Computed values

* Zn₃CdTe₄ (P-43m): PBEsol shear modulus (VRH average) 20.65 GPa, VRH Young's modulus 54.23 GPa, maximum phonon frequency at Γ (simulation cell) 179.6 cm⁻¹, enthalpy of mixing ΔH_mix from the F-43m end members CdTe and ZnTe 9.815 meV atom⁻¹, polycrystalline Poisson's ratio ν (Hill average) 0.313, polycrystalline longitudinal sound velocity 3.630 km/s
* perovskite KTaO₃, (001) biaxial strain, ε∥ = +2%, ε⊥ = 0: LAK energy difference ΔE with respect to the unstrained lattice 14.89 meV atom⁻¹, half-trace of the in-plane stress tensor (compression negative) 9.429 GPa